Calculated properties

formula & space group & system & functional & remark & electron affinity [eV] \\
\hline
(310)-oriented skutterudite iridium triarsenide surface & - & As termination above 2 As and 2 As, from the bulk band edges & HSE06 & - & 3.88 \\
(13$\bar{3}$)-oriented monoclinic Mg1 O3 Zn2 surface & Cc & Mg1 O3 Zn2 termination above Mg1 O3 Zn2, from the bulk band edges & r2SCAN & - & 3.94 \\
Ru2Ge3 & P-4c2 & (001) surface, ending in Ru over 2 Ge, from the bulk band edges & HSE06 & - & 3.01 \\
(210)-oriented orthorhombic F2 K1 N1 O1 surface & Pnma & F termination above N, from the bulk band edges & r2SCAN & - & 3.69 \\
RbTaV2O8 & Pnma & (100) surface, ending in O over 2 O, from the bulk band edges & HSE06 & - & 4.47 \\
(010)-oriented monoclinic Cs5 Fe1 O4 surface & P2$_1$/c & Cs termination above Cs and Cs, from the bulk band edges & r²SCAN+U+rVV10 & The ionisation energy lies outside the usual range, so it may be wrong & -0.46 \\
(11$\bar{1}$)-oriented monoclinic Co1 Cs2 F6 Na1 surface & C2/m & Cs termination above F, from the bulk band edges & r²SCAN+U & - & 3.87 \\
(211)-oriented cubic B3 Li1 N6 Sr4 surface & Im$\bar{3}$m & half a layer of N termination above half a layer of Sr$_2$B$_2$, N, half a layer of N and LiSr$_2$B, from the bulk band edges & r2SCAN & - & 1.43 \\
(33$\bar{1}$)-oriented monoclinic Mg3 Se2 Te1 surface & Cc & Mg$_2$TeSe$_2$ termination above Mg, from the bulk band edges & r²SCAN+rVV10 & - & 3.28 \\
(10$\bar{1}$2)-oriented trigonal Ba3 O2 S1 surface & P$\bar{3}$m1 & Ba termination above O, from the bulk band edges & r2SCAN & - & 1.55 \\
(111)-oriented monoclinic Ba1 O6 Sr5 surface & C2/m & Sr$_2$O$_2$ termination above BaSrO$_2$, from the bulk band edges & HSE06 & - & -0.10 \\
(110)-oriented ullmannite-type BiIrSe surface & - & half a layer of Se termination above Ir, from the bulk band edges & HSE06 & - & 3.99 \\